{"formula": "F added to a regular Si-Si bond near the interface of SiO2 on Si-strained Si0.75Ge0.25(001)", "case": "in the Si0.75Ge0.25, 1.6 Å away from interface 1", "xc": "TASK", "remark": "one site in one model; a metastable level in HSE06; its depth differs with its charge; the same calculation in HSE06 missed its lab check", "Fermi level position above the Si0.75Ge0.25 VBM where the stable charge state changes between +1 and 0 [eV]": 0.48, "Fermi level position above the Si0.75Ge0.25 VBM where the stable charge state changes between 0 and -1 [eV]": 0.06}
{"formula": "O3 adsorbed on Ir(211) precovered with 1.6 (EtCp) per nm²", "case": "1.82 nm² cell", "xc": "rev-vdW-DF2", "remark": "this method missed its lab check on clean surfaces; includes a transfer of charge that depends on the cell, and is probably overstated; an adsorbed state may be short-lived; only a state on top of the layer, and a chemisorbed one may have been missed; it may split as it lands", "ΔE_ads (negative for stable adsorption) [eV]": -0.89}